Computed values

Formula & Symmetry & Functional & Calculated minimum direct energy gap [eV] \\
\hline
Y$_2$Ti$_2$O$_5$Se$_2$ & I4/mmm & HSE06 & 1.30 \\
In$_2$SnS$_4$ & Fd$\bar{3}$m & HSE06 & 1.79 \\
LaLuS3 & Cmcm & HSE06 & 2.04 \\
Ca$_2$Be$_2$ZrN$_4$ & P2$_1$/c & HSE06 & 2.13 \\
Li$_3$FeF$_6$ & C2/m & r2SCAN+U & 4.68 \\
SiIBr$_2$ & C2/m & HSE06 & 4.47 \\
CsYb$_2$Br$_5$ & I4/mcm & HSE06 & 3.48 \\
AsBrCl$_4$ & Pmmn & HSE06 & 2.38 \\
I5 K1 Zn2 & C2, No. 5 & r2SCAN & 3.54 \\
Tl$_2$GeBr$_6$ & Fm$\bar{3}$m & HSE06 & 1.38 \\
NaMn$_2$F$_6$ & C2 & r2SCAN+U & 1.28 \\
(C$_4$H$_8$S$_2$)(Br$_2$) & C2/m & r2SCAN+D4 & 2.00 \\